Compound  Symmetry  System  Theory  Remark  Result
AsAu₂RbS₄  I222  (1 0 0) surface plane, 9.3 Å film  PBEsol+D3  doubtful: it includes the strain energy of another functional's geometry  surface energy 0.41 J/m²
CdHg₆S₅SeTe  Cm  -  Stillinger-Weber (force field)  -  transverse speed of sound in a polycrystal 1.746 km/s; elastic Debye temperature 195.5 K
SbSe2  P-3m1  sheet, 2 layers  vdW-DF2  -  work function 6.03 eV
Bi3Te4  R-3m  sheet, 1 layer  rev-vdW-DF2  -  density of states within about 0.2 eV of the Fermi level 0.484 states/eV per atom